- single Ta atom adsorbed on Cu(100): RPBE (remark: the same calculation in r2SCAN+rVV10 missed its lab check on barriers; functionals disagree on its spin) hopping diffusion barrier E$_{hop}$ along the lowest-barrier direction 0.719 eV, exchange diffusion barrier with a surface atom 0.430 eV
- single Cu adatom on Co(0001) with Zn in a quarter of its top layer: RPBE (remark: not checked against measurements; the added element's arrangement is assumed) hopping diffusion barrier E$_{hop}$ along the lowest-barrier direction 0.353 eV
- a single Ta adatom on Mo(110): r²SCAN+rVV10 (remark: this method missed its lab check on barriers) hopping diffusion barrier E$_{hop}$ along the lowest-barrier direction 0.539 eV
- single Au atom adsorbed on Ru(0001): r²SCAN+rVV10 (remark: this method missed its lab check on barriers; the program warned about an electronic state) hopping diffusion barrier E$_{hop}$ along the lowest-barrier direction 0.111 eV